Simulation summary

F on O's site in amorphous InGaZnO4 of low density (4.75 g/cm³), at an O site originally bonded to Ga at 1.86 Å, Ga at 1.89 Å, In at 2.23 Å
functional: HSE06 (relaxed in HSE06)
remark: a learned potential made the glass; not checked against measurements; one site in one model
Fermi level, counted upwards from the conduction band minimum, at which the ion takes two electrons and parts into a neutral O vacancy and a distant ion (charge +1): 0.38 eV